r²SCAN predicts that a Ga atom (bonded to 4 O; 2.77 Å from the defect) at interstitial H (charge +1; as a hydroxyl; nearest metals Ga at 2.5 Å, Ga at 2.6 Å, Ga at 2.8 Å, Ga at 2.9 Å and In at 3.1 Å) in a-InGaO (In:Ga = 1:2) (remark: such values missed their lab check; a learned potential made the glass; includes a lasting rearrangement of the glass; the sign means little, as η is near 1) has a ⁷¹Ga quadrupolar coupling constant C_Q of 17.8 MHz and a quadrupolar asymmetry parameter η_Q of 0.98.

r²SCAN predicts that a Ga atom (bonded to 4 O; 3.80 Å from the defect) at interstitial H (charge -1; as a hydroxyl; nearest metals Zn at 2.4 Å, Zn at 2.5 Å, Ga at 2.6 Å, Ga at 2.7 Å and Zn at 2.7 Å) in a-GaZnO (Ga:Zn = 1:1) (remark: such values missed their lab check; a learned potential made the glass; metals trap two of the electrons; includes a lasting rearrangement of the glass; the sign means little, as η is near 1) has a ⁷¹Ga quadrupolar coupling constant C_Q of -17.3 MHz and a quadrupolar asymmetry parameter η_Q of 0.91.

r²SCAN gives a Ga atom (with a share of the trapped electrons; neighbours O at 1.92, 1.98 and 2.09 Å; nearest metal Zn at 2.47 Å; 3.84 Å from the defect) at interstitial H (charge -1; as a hydroxyl; nearest metals Ga at 2.5 Å, Zn at 2.6 Å, Ga at 2.7 Å, Zn at 2.8 Å and Ga at 3.0 Å) in a-GaZnO (Ga:Zn = 5:1) (remark: such values missed their lab check; a learned potential made the glass; metals trap two of the electrons) a ⁷¹Ga quadrupolar coupling constant C_Q of -33.8 MHz and a quadrupolar asymmetry parameter η_Q of 0.67.

r²SCAN predicts that a Ga atom (bonded to 5 O; 3.27 Å from the defect) at interstitial H (charge -1; as H on metal; nearest metals Ga at 1.6 Å, In at 2.3 Å, Ga at 3.0 Å, In at 3.1 Å and Ga at 3.2 Å) in a-InGaO (In:Ga = 1:5) (remark: such values missed their lab check; a learned potential made the glass; usually not the lowest form at this charge; the sign means little, as η is near 1) has a ⁷¹Ga quadrupolar coupling constant C_Q of 10.3 MHz and a quadrupolar asymmetry parameter η_Q of 0.93.